Computed values

Within r2SCAN, a Zn atom (neighbours O at 1.96, 1.98 and 1.99 Å; H at 1.67 Å; nearest metal Zn at 2.96 Å; 1.67 Å from the defect) at interstitial H (charge -1; as H on metal; nearest metals Zn at 1.7 Å, Zn at 1.8 Å, Zn at 2.9 Å, Zn at 3.0 Å and Ga at 3.1 Å) in amorphous gallium-zinc oxide (1:5 Ga:Zn) (remark: such values missed their lab check; a learned potential made the glass; usually not the lowest form at this charge) is found to have a quadrupole coupling C_Q of ⁶⁷Zn of 14.6 MHz and a field-gradient asymmetry η of 0.13.
Within r2SCAN, a Zn atom (neighbours O at 1.88, 1.98 and 2.01 Å; H at 1.68 Å; nearest metal Zn at 2.88 Å; 1.68 Å from the defect) at an O vacancy with two H 4.1 and 4.2 Å away (charge 0; as two H on metals; the missing O was bonded to 4 In; the metals nearest to the vacant site are In at 2.3 Å, In at 2.6 Å, In at 2.6 Å, In at 2.8 Å and Zn at 3.0 Å) in amorphous indium-zinc oxide (1:2 In:Zn) (remark: such values missed their lab check; a learned potential made the glass) is found to have a quadrupole coupling C_Q of ⁶⁷Zn of 14.4 MHz and a field-gradient asymmetry η of 0.68.
A Zn atom (bonded to 4 O; 3.40 Å from the defect) at an O vacancy (charge 0; the missing O was bonded to 4 Zn; nearest metals Zn at 1.6 Å, Zn at 1.7 Å, Zn at 1.8 Å, Zn at 2.5 Å and In at 3.0 Å) in amorphous In-Zn oxide (In:Zn = 1:5) was studied in r2SCAN (remark: such values missed their lab check; a learned potential made the glass; it may ionize in a larger cell), where its quadrupole coupling C_Q of ⁶⁷Zn equals 19.0 MHz and its field-gradient asymmetry η equals 0.64.
Within HSE06 on r2SCAN geometries, a Zn atom (with a share of the trapped electrons; neighbours O at 1.97, 2.05 and 2.22 Å; nearest metal Zn at 2.34 Å; 2.39 Å from the defect) at interstitial H (charge -1; as a hydroxyl; nearest metals Zn at 2.2 Å, Zn at 2.4 Å, Zn at 2.4 Å, Zn at 2.4 Å and Zn at 2.7 Å) in amorphous Ga-Zn oxide (Ga:Zn = 1:2) (remark: such values missed their lab check; a learned potential made the glass; metals trap two of the electrons, and in HSE06 such forms are almost never as stable as charge +1; includes a lasting rearrangement of the glass; the sign means little, as η is near 1) is found to have a quadrupole coupling C_Q of ⁶⁷Zn of 26.9 MHz and a field-gradient asymmetry η of 0.95.
A Zn atom (neighbours O at 1.91, 1.96 and 2.04 Å; H at 1.72 Å; nearest metal Zn at 2.76 Å; 1.72 Å from the defect) at an O vacancy holding two H (charge 0; as two H on metals; the missing O was bonded to 1 In, 1 Ga and 2 Zn; nearest metals Zn at 1.9 Å, Zn at 2.0 Å, In at 2.2 Å, Ga at 2.3 Å and Ga at 3.6 Å) in amorphous InGaZnO_x (In/Ga/Zn molar ratio 1/4/1) was studied in HSE06 on r2SCAN geometries (remark: such values missed their lab check; a learned potential made the glass; includes a lasting rearrangement of the glass), where its quadrupole coupling C_Q of ⁶⁷Zn equals -21.5 MHz and its field-gradient asymmetry η equals 0.80.
A Zn atom (bonded to 4 O; 3.90 Å from the defect) at an O vacancy (charge +2; the missing O was bonded to 2 Ga and 1 Zn; nearest metals Ga at 2.0 Å, Ga at 2.1 Å, Zn at 2.1 Å, Ga at 2.2 Å and Ga at 3.2 Å) in amorphous gallium-zinc oxide (1:1 Ga:Zn) was studied in r2SCAN (remark: such values missed their lab check; a learned potential made the glass; includes a lasting rearrangement of the glass), where its quadrupole coupling C_Q of ⁶⁷Zn equals 14.7 MHz and its field-gradient asymmetry η equals 0.26.
A Zn atom (bonded to 4 O; 1.82 Å from the defect) at an O vacancy (charge +2; the missing O was bonded to 1 Ga and 2 Zn; nearest metals Zn at 1.8 Å, Ga at 2.4 Å, Zn at 2.5 Å, Zn at 2.7 Å and Ga at 2.8 Å) in amorphous InGaZnO_x (In/Ga/Zn molar ratio 1/3/6) was studied in HSE06 on r2SCAN geometries (remark: such values missed their lab check; a learned potential made the glass; includes a lasting rearrangement of the glass), where its quadrupole coupling C_Q of ⁶⁷Zn equals -9.2 MHz.
Within HSE06 on r2SCAN geometries, a Zn atom (neighbours O at 1.94, 1.98 and 2.00 Å; H at 1.64 Å; nearest metal Zn at 2.74 Å; 1.64 Å from the defect) at an O vacancy holding one H (charge -1; as H on metal; the missing O was bonded to 2 In and 2 Zn; nearest metals Zn at 1.9 Å, In at 1.9 Å, Zn at 2.1 Å, In at 2.4 Å and Zn at 2.7 Å) in amorphous indium-zinc oxide (1:3 In:Zn) (remark: such values missed their lab check; a learned potential made the glass; it may ionize in a larger cell; metals trap two of the electrons, and in HSE06 such forms are almost never as stable as charge +1) is found to have a quadrupole coupling C_Q of ⁶⁷Zn of -11.7 MHz and a field-gradient asymmetry η of 0.40.
Within HSE06 on r2SCAN geometries, a Zn atom (bonded to 5 O at 1.97 to 2.23 Å) in amorphous gallium-zinc oxide (5:1 Ga:Zn) (no defects, quench #3) (remark: such values missed their lab check; a learned potential made the glass) is found to have a quadrupole coupling C_Q of ⁶⁷Zn of -11.5 MHz.
Within r2SCAN, a Zn atom (bonded to 4 O at 1.92 to 2.09 Å) in amorphous gallium-zinc oxide (2:1 Ga:Zn) (no defects, quench #8) (remark: such values missed their lab check; a learned potential made the glass) is found to have a quadrupole coupling C_Q of ⁶⁷Zn of 22.2 MHz and a field-gradient asymmetry η of 0.04.
Within LAK on r2SCAN geometries, a Zn atom (bonded to 4 O; 3.90 Å from the defect) at an O vacancy (charge +2; the missing O was bonded to 4 In; nearest metals In at 1.7 Å, In at 2.5 Å, In at 2.7 Å, In at 2.7 Å and Zn at 3.5 Å) in amorphous In-Zn oxide (In:Zn = 1:1) (remark: such values missed their lab check; a learned potential made the glass; the structure isn't a minimum in HSE06) is found to have a quadrupole coupling C_Q of ⁶⁷Zn of 23.6 MHz.
Within r2SCAN, a Zn atom (bonded to 5 O at 1.96 to 2.17 Å) in amorphous InGaZnO_x (In/Ga/Zn molar ratio 2/1/2) (no defects, quench #7) (remark: such values missed their lab check; a learned potential made the glass) is found to have a quadrupole coupling C_Q of ⁶⁷Zn of -8.3 MHz and a field-gradient asymmetry η of 0.74.
A Zn atom (bonded to 4 O at 1.86 to 2.12 Å) in amorphous InGaZnO_x (In/Ga/Zn molar ratio 1/1/4) (no defects, quench #6) was studied in r2SCAN (remark: such values missed their lab check; a learned potential made the glass), where its quadrupole coupling C_Q of ⁶⁷Zn equals -27.4 MHz and its field-gradient asymmetry η equals 0.43.
A Zn atom (bonded to 4 O; 3.18 Å from the defect) at an O vacancy holding one H (charge -1; as H on metal; the missing O was bonded to 1 In, 1 Ga and 1 Zn; nearest metals In at 1.6 Å, Zn at 1.9 Å, Ga at 2.1 Å, Ga at 3.1 Å and Ga at 3.3 Å) in amorphous InGaZnO_x (In/Ga/Zn molar ratio 1/2/1) was studied in r2SCAN (remark: such values missed their lab check; a learned potential made the glass; it may ionize in a larger cell; metals trap two of the electrons, and in HSE06 such forms are almost never as stable as charge +1; includes a lasting rearrangement of the glass), where its quadrupole coupling C_Q of ⁶⁷Zn equals 50.9 MHz and its field-gradient asymmetry η equals 0.48.
A Zn atom (with a share of the trapped electrons; neighbours O at 1.95, 2.04 and 2.11 Å; nearest metal In at 2.71 Å; 4.38 Å from the defect) at an O vacancy holding one H (charge -1; as H on metal; the missing O was bonded to 2 In and 1 Ga; nearest metals Ga at 2.0 Å, In at 2.4 Å, In at 2.4 Å, Zn at 3.1 Å and Ga at 3.1 Å) in amorphous InGaZnO_x (In/Ga/Zn molar ratio 2/1/3) was studied in HSE06 on r2SCAN geometries (remark: such values missed their lab check; a learned potential made the glass; it may ionize in a larger cell; metals trap two of the electrons, and in HSE06 such forms are almost never as stable as charge +1; includes a lasting rearrangement of the glass; the sign means little, as η is near 1), where its quadrupole coupling C_Q of ⁶⁷Zn equals 15.6 MHz and its field-gradient asymmetry η equals 1.
Within HSE06 on r2SCAN geometries, a Zn atom (with a share of the trapped electrons; neighbours O at 1.94 and 1.98 Å; nearest metal Ga at 2.43 Å; 1.22 Å from the defect) at an O vacancy with one H 3.9 Å away (charge -1; as H on metal; the missing O was bonded to 2 Ga and 1 Zn; the metals nearest to the vacant site are Zn at 1.2 Å, Ga at 1.8 Å, Ga at 2.2 Å, Zn at 3.1 Å and Zn at 3.6 Å) in amorphous InGaZnO_x (In/Ga/Zn molar ratio 1/3/2) (remark: such values missed their lab check; a learned potential made the glass; metals trap two of the electrons, and in HSE06 such forms are almost never as stable as charge +1; includes a lasting rearrangement of the glass) is found to have a quadrupole coupling C_Q of ⁶⁷Zn of 45.9 MHz and a field-gradient asymmetry η of 0.27.